r²SCAN run on La10Sn4O3(100) (I4/mmm, tetragonal) finished: E_vac − E_F = 2.72 eV
r2SCAN+rVV10 run on BeGeSb2 (I-42d, tetragonal) finished: magnetic moment = 0.00 μ_B/atom
optB86b-vdW run on Ca2IrB (R3m) finished: V/N = 22.2 Å^3/atom
r²SCAN run on SrCa2Y6O12 (P-6, hexagonal) finished: r2SCAN phonon thermal conductivity in the a direction at 300 K from Boltzmann transport theory = 1.28 W m⁻¹ K⁻¹, lattice thermal conductivity along the b axis at 300 K (BTE, r2SCAN) = 1.28 W m⁻¹ K⁻¹, lattice thermal conductivity along [001] at 300 K obtained by solving the BTE with r2SCAN force constants = 2.87 W m⁻¹ K⁻¹, cutoff MFP giving half of the total lattice thermal conductivity at 300 K by the BTE with the r2SCAN meta-GGA = 2.6 nm, mean κ_lat at 300 K with no phonon–isotope scattering (r2SCAN phonon BTE) = 1.81 W m⁻¹ K⁻¹, 4-phonon to total scattering rate ratio for heat-carrying modes (phonon BTE, r2SCAN, 300 K) = 13.0 %